When MgAgAlSe3 (space group Cm) (-2% uniaxial strain along [010]) is calculated with evGW0@r2SCAN, the computed minimum direct energy gap is 2.395 eV.

When KInI3 (space group R3, #146) is calculated with hybrid DFT (HSE06), the computed minimum direct energy gap is 1.862 eV and the hole conductivity effective mass (directional harmonic mean) is 0.783 m0.

We ran mTASK on Mg2Zn3Se5 (space group Imm2, #44) and found that its computed minimum direct energy gap is 3.659 eV.

When AgYS2O8 (space group C2/m) is calculated with DFT (r2SCAN), the computed minimum direct energy gap is 4.209 eV.

When Rb2TaSBr5 (space group I4mm) is calculated with evGW@r2SCAN, the computed minimum direct energy gap is 4.791 eV.

Experimentally, unstrained PtS (P42/mmc) has a band gap of 0.64 eV (thermal gap). We ran hybrid DFT (HSE06) on PtS (space group P42/m) (+2% biaxial strain in the (100) plane, other dimensions held) and found that its computed minimum direct energy gap is 1.193 eV and its average in-plane normal stress (+ tensile, − compressive) is 6.657 GPa.

We ran evGW0@r2SCAN on HfSn2S6 (space group P-31m, #162) and found that its computed minimum direct energy gap is 2.023 eV.

Experiment gives unstrained Bi2Se3 (tetradymite type, R-3m) a band gap of 0.28 eV. We ran revM11 on rhombohedral bismuth selenide (+1.5% strain applied along the [1-100] axis) and found that its computed minimum direct energy gap is 5.317 eV.